Computed values

Formula  Symmetry  Method  DOS within ~0.4 eV of EF [states/eV per atom]
Sc3NiAu2  P-3m1  HSE  0.534